First-principles data

Calculations on hexagonal YHfPt<sub>4</sub>Si<sub>2</sub> (P-6m2) (cell parameters taken from YHfPt<sub>4</sub>Ga<sub>2</sub>) with PBEsol yield a resistivity from phonons at 300 K (in the basal plane) of 9.491 μΩ cm, a resistivity from phonons at 300 K (along c) of 123.4 μΩ cm, an electron-phonon coupling constant λ of 0.179 and an electrons' mean free path at 300 K of 20.25 nm.